First-principles data

Calculations on BaMnUO6 [P312] with r²SCAN+U yield an abs(C_Q) for Mn of 4.57 MHz, a highest-frequency Mn NQR line of 1.37 MHz, an electric field gradient (EFG) V_zz at oxygen nuclei of 6.08 ×10²¹ V/m², a (V_xx − V_yy)/V_zz at the O site of 0.33, an abs(C_Q) for O of 3.76 MHz and a highest-frequency O NQR line of 1.11 MHz.
With r²SCAN, we obtain for molybdic anhydride (MoO3) [P63] an abs(C_Q) for O of 1.88 MHz and a highest-frequency O NQR line of 0.555 MHz.
With r²SCAN, we obtain for Sr2Ag4In3Al [P-4m2] an abs(C_Q) for Al of 3.79 MHz and a highest-frequency Al NQR line of 1.14 MHz.
With r²SCAN, we obtain for La2CuGa4Al3 [P-4m2] an abs(C_Q) for Cu of 13.3 MHz and a highest-frequency Cu NQR line of 6.66 MHz.
With r²SCAN, we obtain for EuHAsO4 [P2/c] an abs(C_Q) for H of 0.030 MHz, a highest-frequency H NQR line of 0.030 MHz, an electric field gradient (EFG) V_zz at arsenic nuclei of -9.90 ×10²¹ V/m², a (V_xx − V_yy)/V_zz at the As site of 0.64, an abs(C_Q) for As of 74.5 MHz and a highest-frequency As NQR line of 39.7 MHz.
Calculations on MnNi7Bi2As2 [I4/mmm] with r²SCAN yield an abs(C_Q) for Bi of 211 MHz, a highest-frequency Bi NQR line of 35.2 MHz, an electric field gradient (EFG) V_zz at arsenic nuclei of -6.88 ×10²¹ V/m², a (V_xx − V_yy)/V_zz at the As site of 0.00, an abs(C_Q) for As of 51.7 MHz and a highest-frequency As NQR line of 25.9 MHz.
With r²SCAN, we obtain for Mg5ZnAl2 [Cmcm] an abs(C_Q) for Al of 2.45 MHz and a highest-frequency Al NQR line of 0.672 MHz.
With r²SCAN, we obtain for NiPdSi2 [P21/m] an abs(C_Q) for Pd of 66.0 MHz and a highest-frequency Pd NQR line of 19.2 MHz.
Calculations on Sr3ZnO [Pm-3m] with r²SCAN+rVV10 yield an abs(C_Q) for Zn of 2.00 MHz, a highest-frequency Zn NQR line of 0.599 MHz, an electric field gradient (EFG) V_zz at oxygen nuclei of -0.07 ×10²¹ V/m², a (V_xx − V_yy)/V_zz at the O site of 0.00, an abs(C_Q) for O of 0.045 MHz and a highest-frequency O NQR line of 0.014 MHz.
Calculations on Y4MgAuZn2 [R-3m] with r²SCAN yield an abs(C_Q) for Zn of 3.86 MHz and a highest-frequency Zn NQR line of 1.16 MHz.
With r²SCAN+U, we obtain for CaMg6VO8 [P4/mmm] an abs(C_Q) for V of 0.280 MHz and a highest-frequency V NQR line of 0.060 MHz.
With r²SCAN+rVV10, we obtain for NaBiMnSe3 [P21/m] an abs(C_Q) for Bi of 149 MHz, a highest-frequency Bi NQR line of 24.7 MHz, an electric field gradient (EFG) V_zz at manganese nuclei of -0.79 ×10²¹ V/m², a (V_xx − V_yy)/V_zz at the Mn site of 0.83, an abs(C_Q) for Mn of 6.30 MHz and a highest-frequency Mn NQR line of 1.71 MHz.